Computed values

With DFT-r2SCAN, we obtain for gallium incorporated on the indium sublattice in Pd2Au3In in Fddd (16.7% Ga) a density of states within about 0.4 eV of the Fermi energy of 0.321 states/eV per atom.

With MEAM (force field), we obtain for Pt2Cu5(001) in C2/c (10.2 Å film) a surface energy of 1.87 J m⁻².

With BEEF-vdW, we obtain for a neutral O interstitial in Hf3Cu2Zn9 in C2/m (28-atom cell) a density of states within about 0.4 eV of the Fermi energy of 0.392 states/eV per atom.

With DFT (LDA), we obtain for YSi2TaO8 in I-4m2 (remark: doubtful: it includes the strain energy of another functional's geometry) an E_form of -3.32 eV per atom.